Simulation summary

1. diamond-cubic Ge (#227), vacancy (V(Ge)), at the measured lattice, charge -1, spin 1/2, about Cs symmetry, nucleus: Ge with 4 Ge at 2.45 to 2.49 Å, 2.49 Å from the atom with the most spin, mean of 2 alike: DD-PBE0 on HSE06 geometries (remark: probably depends on the cell's size; sensitive to the k-mesh) Voronoi spin population of the atom 0.038 electrons
2. clean Mo(110), ordered monolayer of the carboxylic acid C19H38O2 (R-COOH → RCOO* + ½ H2, R = octadecyl), coverage 3.58 molecules nm⁻², 1 per surface cell: rev-vdW-DF2 (remark: this kind of calculation missed its lab check; such tilts were far too large; a carboxylate has bent over, and binds through its carbon too) cant angle of the chains from the surface normal 53 deg
3. OH-terminated SiO2(101) (α-cristobalite, single silanols, 4.9 OH nm⁻²), etch step (*O)2SiF2 + H2(g) → (*O)SiHF2 + *OH (H2 breaking the Si-O back bond; once the site has reacted with 1 HF), 1.63 nm² slab model: HSE06-D3(BJ)//r2SCAN+rVV10 (remark: r2SCAN+rVV10 missed its lab check on barriers) activation barrier relative to the adsorbed reactants 2.31 eV, transition-state energy relative to the separated reactants 2.20 eV, activation energy of the reverse reaction 1.35 eV
4. amorphous GaF3, reaction GaCl2* + F* + HCl(g) → GaCl3* + HF(g) at a top Ga atom (originally bonded to 5 F), 1.39 nm² cell: RPBE//r2SCAN+rVV10 (remark: not checked against measurements; a state may be metastable; one site of one small amorphous model) ΔE_rxn for the ligand-uptake step 0.30 eV